compound & method & remark & separation work [J m-2] \\
\hline
orthorhombic Pd7Se4(100) on cubic La2Hf2O7(110) & r2SCAN+rVV10 & this method failed a lab check: work of separation & 0.79 \\
Pmmn Ag3Sn(001) on P-4m2 CdZnTe2(001) [zincblende (100)] & r2SCAN+rVV10 & this method failed a lab check: work of separation & 0.60 \\